First-principles data

With r2SCAN meta-GGA, we obtain for orthorhombic BaSrAl2 in No. 63 a DOS within ~0.2 eV of E_F of 0.497 states/eV per atom.
Calculations on Ca3Zn2Ge4 in C2/m with HSE06 hybrid DFT yield a DOS within ~0.2 eV of E_F of 0.152 states/eV per atom.
Calculations on the tetragonal Ni6SnSe2 (1 0 0) surface in No. 107 (5.5 Å thick film) with r2SCAN meta-GGA yield a DOS within ~0.2 eV of E_F of 0.799 states/eV per atom.
With MS-B86bl, we obtain for orthorhombic Ba3SnCl2 in No. 71 a DOS within ~0.2 eV of E_F of 0.191 states/eV per atom.